Computed values

Na₂ZnSiSe₄ (space group I4̄, No. 82) | PET-MAD-S 1.6 (machine-learned potential) | wavenumber of the lowest-lying optical phonon at the Brillouin zone centre (negative if imaginary): 54.72 cm⁻¹
CoNiCu (space group P4/nmm, No. 129) | PET-OMat-S (machine-learned potential) | wavenumber of the lowest-lying optical phonon at the Brillouin zone centre (negative if imaginary): 104.1 cm⁻¹
Fe₂HfF₈ (space group I4̄2m, No. 121) | PBEsol | wavenumber of the lowest-lying optical phonon at the Brillouin zone centre (negative if imaginary): 56.61 cm⁻¹
YV₂Al₄ (space group I4/mmm, No. 139) | PET-OMat-S (machine-learned potential) | wavenumber of the lowest-lying optical phonon at the Brillouin zone centre (negative if imaginary): 135.8 cm⁻¹
Nb5W2 (space group I4/mmm) | PBEsol | wavenumber of the lowest-lying optical phonon at the Brillouin zone centre (negative if imaginary): 56.98 cm⁻¹
Pd2Au3In8 (space group Cmmm) | LDA | wavenumber of the lowest-lying optical phonon at the Brillouin zone centre (negative if imaginary): 24.65 cm⁻¹
RbNa₂H₃ (space group Immm, No. 71) | PBEsol | wavenumber of the lowest-lying optical phonon at the Brillouin zone centre (negative if imaginary): 75.15 cm⁻¹
V₂Mo₃Cr₄ (space group P3̄m1, No. 164) | PET-OMat-S (machine-learned potential) | wavenumber of the lowest-lying optical phonon at the Brillouin zone centre (negative if imaginary): 145.5 cm⁻¹
Ta₃Mo₂Fe (space group P4/mmm, No. 123) | r2SCAN | wavenumber of the lowest-lying optical phonon at the Brillouin zone centre (negative if imaginary): 71.45 cm⁻¹
Ta3Mo5 (space group I4/mmm) | SevenNet-0 (machine-learned potential) | wavenumber of the lowest-lying optical phonon at the Brillouin zone centre (negative if imaginary): 75.62 cm⁻¹
Ta5Mo (space group Cmmm) | PBEsol | wavenumber of the lowest-lying optical phonon at the Brillouin zone centre (negative if imaginary): 93.26 cm⁻¹
Ti₂VSn (space group P4/mmm, No. 123) | PBEsol | wavenumber of the lowest-lying optical phonon at the Brillouin zone centre (negative if imaginary): 161.6 cm⁻¹
Ga4AlPSb4 (space group R3m) | PBEsol | wavenumber of the lowest-lying optical phonon at the Brillouin zone centre (negative if imaginary): 33.99 cm⁻¹
Fe₃PtNi₃ (space group I4mm, No. 107) | PBEsol (remark: doubtful: it relaxed to a cell whose proportions differ from the given one's by over 8%) | wavenumber of the lowest-lying optical phonon at the Brillouin zone centre (negative if imaginary): 77.08 cm⁻¹
PbCd3S4 (space group Cm) | PBEsol | wavenumber of the lowest-lying optical phonon at the Brillouin zone centre (negative if imaginary): 32.79 cm⁻¹
MgTi₂C (space group R3̄m, No. 166) | PBEsol | wavenumber of the lowest-lying optical phonon at the Brillouin zone centre (negative if imaginary): 118.6 cm⁻¹
SnPtGe (space group F4̄3m, No. 216) | PBEsol | wavenumber of the lowest-lying optical phonon at the Brillouin zone centre (negative if imaginary): 137.4 cm⁻¹
Y₅AsSb₄ (space group I4/mmm, No. 139) | SevenNet-0 (machine-learned potential) | wavenumber of the lowest-lying optical phonon at the Brillouin zone centre (negative if imaginary): 30.34 cm⁻¹
Ag₂CuAl₂ (space group R3̄m, No. 166) | PBEsol | wavenumber of the lowest-lying optical phonon at the Brillouin zone centre (negative if imaginary): 58.23 cm⁻¹
Pd₈AuSn₆ (space group R3̄, No. 148) | PBEsol | wavenumber of the lowest-lying optical phonon at the Brillouin zone centre (negative if imaginary): 16.48 cm⁻¹
Ta2CrSe6 (space group C2/m) | rVV10 | wavenumber of the lowest-lying optical phonon at the Brillouin zone centre (negative if imaginary): 49.54 cm⁻¹
Au₄InSi (space group P1̄, No. 2) | PBEsol | wavenumber of the lowest-lying optical phonon at the Brillouin zone centre (negative if imaginary): 23.59 cm⁻¹
ScZrTaO6 (space group P42nm) | SevenNet-l3i5 (machine-learned potential) | wavenumber of the lowest-lying optical phonon at the Brillouin zone centre (negative if imaginary): 64.73 cm⁻¹
Mg₂Ag₂In (space group P4/mbm, No. 127) | PBEsol | wavenumber of the lowest-lying optical phonon at the Brillouin zone centre (negative if imaginary): 42.95 cm⁻¹